{"formula": "PSF3", "sg": "Pmn21", "case": "at 8 GPa", "xc": "HSE06+D3", "longest distance from S to its first shell of neighbours [Å]": 1.845, "change in volume [%]": -30.83}